SiO₂ (amorphous, dried, strained exposed Si, 1.4 free OH/nm²), reaction SiHCl3 → SiHCl2* + Cl* (opening one of the surface's Si-O bonds), 10 Pa gas pressure, 1.45 nm² cell by transition-state theory on r2SCAN+rVV10 (remark: this method missed its lab check on sticking probabilities; one patch of a glass that a learned potential made; the product can fall back, so it assumes a further step that takes 1 s; the slab has a lower form) => log10 of the site-normalised net rate (s⁻¹) at 150 °C, parallel reactions not considered 1.3, log10 of the site-normalised net rate (s⁻¹) at 250 °C, parallel reactions not considered -0.3, log10 of the site-normalised net rate (s⁻¹) at 350 °C, parallel reactions not considered -2.3, log10 of the site-normalised net rate (s⁻¹) at 450 °C, parallel reactions not considered -3.8
non-crystalline HfO₂ with 6.7 surface OH groups per square nanometer, reaction O-H* + HfCp2Cl2 → O-Hf(C5H5)Cl2* + CpH (HfCp2Cl2 = dichlorobis(cyclopentadienyl)hafnium) at a full inhibitor layer of bis(dimethylamino)dimethylsilane (bound by SiMe2(NMe2)2 + H* → SiC4H12N* + C2H7N; 1.7 per nm²), 10 Pa gas pressure, 1.19 nm² cell by transition-state theory on ωB97M-V//r2SCAN+rVV10 (remark: not checked against measurements; from a constrained structure, not a true saddle; includes a rearrangement of the surface; one patch of a glass that a learned potential made; with estimated vibrations) => log10 of the site-normalised net rate (s⁻¹) at 150 °C, parallel reactions not considered -22.2, log10 of the site-normalised net rate (s⁻¹) at 250 °C, parallel reactions not considered -18.4, log10 of the site-normalised net rate (s⁻¹) at 350 °C, parallel reactions not considered -15.8